Computed values

r2SCAN+D3(BJ) run on RbHS in #87 finished: static dielectric constant κ = 7
r²SCAN run on KClF in #139 finished: static dielectric constant κ = 7
r²SCAN run on Rb₂KNbO₄ in #121 finished: static dielectric constant κ = 5
GGA-PBEsol run on Ca₄SSe₃ in #65, (001)-plane biaxial strain: -3.6%, cell clamped out of plane finished: static dielectric constant κ = 11